Calculations on Ga substituting for Sn in SnGe3 (Fmm2) (1 in 8) with DFT-r2SCAN yield a D(E) averaged from about 0.4 eV below to about 0.4 eV above EF of 0.112 states/eV per atom. Calculations on a Nb dopant on a Ta site (NbTa) (next to 2 As and 4 P) in orthorhombic ordered TaAs0.5P0.5 (Imm2, orthorhombic) (dopant: Nb, 25%) with DFT-r2SCAN yield a D(E) averaged from about 0.4 eV below to about 0.4 eV above EF of 0.182 states/eV per atom. With r²SCAN+rVV10, we obtain for a neutral vacancy on the Pt sublattice (VPt) in Cu3Au-type MnPt3 (32-atom supercell) a D(E) averaged from about 0.4 eV below to about 0.4 eV above EF of 0.731 states/eV per atom, a spin polarization around the Fermi energy of 11.17 % and a largest atomic spin magnetic moment of 4.110 μB. With DFT-r2SCAN, we obtain for a neutral C self-interstitial (C_{i}) in monoclinic Sn2Si4C5Ge (Cm, monoclinic) (36-atom supercell) a D(E) averaged from about 0.4 eV below to about 0.4 eV above EF of 0.101 states/eV per atom. Calculations on NaCl-type PaN with DFT-PBEsol yield a D(E) averaged from about 0.4 eV below to about 0.4 eV above EF of 0.800 states/eV per atom. Calculations on a Bi dopant on a Hg site (BiHg) in tetragonal HgBa2CuO4 (P4/mmm, tetragonal) (substituted fraction x = 1/4) with DFT-PBEsol yield a D(E) averaged from about 0.4 eV below to about 0.4 eV above EF of 0.173 states/eV per atom. Calculations on a sheet of Mo3WTe8 with DFT-PBEsol yield a D(E) averaged from about 0.4 eV below to about 0.4 eV above EF of 0.271 states/eV per atom and an E_mix (reference: MoTe2 and WTe2 sheets of the same type) of -0.473 meV/atom. Calculations on a neutral Hf self-interstitial (Hf_{i}) in monoclinic ordered Hf0.25Zr0.25Ti0.5Si2 (Cm, monoclinic) (24-atom supercell) with DFT-r2SCAN (remark: doubtful: a label or description may not fit the structure that was computed) yield a D(E) averaged from about 0.4 eV below to about 0.4 eV above EF of 0.412 states/eV per atom. With DFT-PBEsol, we obtain for a neutral Y vacancy (next to 12 Al and 4 Y) in LaY3Al8 (P-4m2) (24-atom cell) a D(E) averaged from about 0.4 eV below to about 0.4 eV above EF of 0.528 states/eV per atom. With DFT (LDA), we obtain for a neutral Mo-on-Cr antisite in MoCrC2 (P63/mmc) (32-atom cell) a D(E) averaged from about 0.4 eV below to about 0.4 eV above EF of 0.367 states/eV per atom. Calculations on W3Mo2Si10 (C2/m) with DFT-PBEsol yield a D(E) averaged from about 0.4 eV below to about 0.4 eV above EF of 0.126 states/eV per atom. With LDA (VWN), we obtain for Pb3C2Ge (P3m1) a D(E) averaged from about 0.4 eV below to about 0.4 eV above EF of 0.243 states/eV per atom. With rev-vdW-DF2, we obtain for tetragonal LaBC (I4mm, tetragonal) a D(E) averaged from about 0.4 eV below to about 0.4 eV above EF of 0.436 states/eV per atom. With DFT-r2SCAN, we obtain for a neutral vacancy on the C sublattice (VC) (site 5 of 5) in rhombohedral Zr3WTiC5 (R3m, rhombohedral) (30-atom supercell) (remark: doubtful: the cells may differ in a second way, such as a distortion that only some of them made, so their differences needn't come from the stated change) a D(E) averaged from about 0.4 eV below to about 0.4 eV above EF of 0.185 states/eV per atom. Calculations on a P dopant on an As site (PAs) in lautite (CuAsS) (dopant: P, 12.5%) with DFT-PBEsol yield a D(E) averaged from about 0.4 eV below to about 0.4 eV above EF of 0.108 states/eV per atom. Calculations on monoclinic In2BAs3 (Cm, monoclinic) with PBE+D4 yield a D(E) averaged from about 0.4 eV below to about 0.4 eV above EF of 0.048 states/eV per atom. With DFT-PBE, we obtain for a neutral Pd vacancy in BaPd2As2 (P2/m) (30-atom cell) a D(E) averaged from about 0.4 eV below to about 0.4 eV above EF of 0.426 states/eV per atom. Calculations on a Hf dopant on a Ta site (HfTa) in hexagonal TaMnFe4 (P6_3mc, hexagonal) (dopant: Hf, 25%) with DFT-PBEsol yield a D(E) averaged from about 0.4 eV below to about 0.4 eV above EF of 1.179 states/eV per atom, a spin polarization around the Fermi energy of -5.11 %, a total spin moment per cell of 32.3 μB and a largest atomic spin magnetic moment of 3.118 μB. With DFT-r2SCAN, we obtain for neutral antisite Zn on the Au sublattice (ZnAu) in β′-AuZn (32-atom supercell) a D(E) averaged from about 0.4 eV below to about 0.4 eV above EF of 0.222 states/eV per atom. With DFT-PBE, we obtain for an In dopant on a Cd site (InCd) (next to 6 Se) in cubic ordered CdSe0.75S0.25 (Pm-3m, cubic) (dopant: In, 6.25%) a D(E) averaged from about 0.4 eV below to about 0.4 eV above EF of 0.083 states/eV per atom. With DFT-PBE, we obtain for a Ti dopant on a Mo site (TiMo) (6-fold site) in trigonal Nb3Mo3Al2C4 (P-3m1, trigonal) (dopant: Ti, 16.7%) a D(E) averaged from about 0.4 eV below to about 0.4 eV above EF of 0.438 states/eV per atom. With MS2, we obtain for PbSiCSn (Cm) (remark: doubtful) a D(E) averaged from about 0.4 eV below to about 0.4 eV above EF of 0.297 states/eV per atom. Calculations on an I dopant on a Te site (ITe) in trigonal IrTe2 (P-3m1, trigonal) (substituted fraction x = 1/18) with rev-vdW-DF2 (remark: doubtful) yield a D(E) averaged from about 0.4 eV below to about 0.4 eV above EF of 0.488 states/eV per atom. With rVV10, we obtain for a Ta dopant on a Nb site (TaNb) in hexagonal NbWS4 (P-6m2, hexagonal) (substituted fraction x = 1/4) a D(E) averaged from about 0.4 eV below to about 0.4 eV above EF of 0.358 states/eV per atom.